Simulation summary

kieserite (MgSO4·H2O)
functional: r2SCAN with HSE06 band edges
remark: only lower bounds
Fermi-level limit for hole doping measured upward from the top of the valence band: 1.27 eV
n-type doping limit below the CBM: 3.24 eV